Calculated properties

aminated m-HfO2(001) with 3.8 bridging NH2/nm² and 3.8 bridging OH/nm², tetrakis(dimethylamido)hafnium adsorbed, 1.06 nm² cell, gas at 10 Pa
functional: transition-state theory on rev-vdW-DF2//r²SCAN+rVV10
remark: not checked against measurements; crowded by its periodic images; the slab has a lower form
log10 of the equilibrium fractional coverage by the intact molecule, ignoring reactions (250 °C): -11.9

methylated amorphous SiO2 with 2.8 Si-CH3/nm² and 1.4 OH/nm² (model of SiOCH), bis(N,N'-diisopropylacetamidinato)manganese adsorbed, 1.45 nm² cell, gas at 10 Pa
functional: transition-state theory on HSE06-D3(BJ)//r²SCAN+rVV10
remark: not checked against measurements; one patch of a glass that a learned potential made; the slab may have a lower form
log10 of the equilibrium fractional coverage by the intact molecule, ignoring reactions (250 °C): -5.0

bare W(110) surface, tris(cyclopentadienyl)lanthanum adsorbed on a full inhibitor layer of aniline (bound by aniline → C6H6N* + ½ H2; 2.7 per nm²), 1.48 nm² cell, gas at 10 Pa
functional: transition-state theory on optB88-vdW//r²SCAN+rVV10
remark: not checked against measurements; with estimated vibrations
log10 of the equilibrium fractional coverage by the intact molecule, ignoring reactions (250 °C): -1.1

bare Ru(0001) surface, bis(acetylacetonato)dicarbonylruthenium adsorbed on a full inhibitor layer of bis(dimethylamino)dimethylsilane (bound by SiMe2(NMe2)2 → SiC6H17N2* + ½ H2; 1.9 per nm²), less one molecule per cell,, 1.57 nm² cell, gas at 10 Pa
functional: transition-state theory on optB88-vdW//r²SCAN+rVV10
remark: not checked against measurements; with estimated vibrations
log10 of the equilibrium fractional coverage by the intact molecule, ignoring reactions (250 °C): 0.0

bare Cu(110) surface, HfCl4 adsorbed on a full inhibitor layer of aniline (bound by aniline → C6H6N* + ½ H2; 3.7 per nm²), 1.08 nm² cell, gas at 10 Pa
functional: transition-state theory on optB88-vdW//r²SCAN+rVV10
remark: not checked against measurements; with estimated vibrations
log10 of the equilibrium fractional coverage by the intact molecule, ignoring reactions (250 °C): -7.4

pristine TiN(100), bis(ethylcyclopentadienyl)ruthenium adsorbed on a full inhibitor layer of 1,3-diisopropylimidazol-2-ylidene (bound by IiPr → C9H15N2* + ½ H2; 1.7 per nm²), less one molecule per cell,, 1.78 nm² cell, gas at 10 Pa
functional: transition-state theory on optB88-vdW//r²SCAN+rVV10
remark: not checked against measurements; its electronic state is in doubt; with estimated vibrations
log10 of the equilibrium fractional coverage by the intact molecule, ignoring reactions (250 °C): -2.3